First-principles data

DFT-PBE run on gallium monoarsenide, neutral Ga vacancy, 32-atom supercell finished: mean outward relaxation of the nearest neighbours around the defect = -0.207 angstrom, displacement d_max of the most displaced host atom = 0.207 angstrom
revPBE run on Ta2NbCN2 (space group Amm2) finished: N(E) within ~0.4 eV of E_F = 0.238 states/eV per atom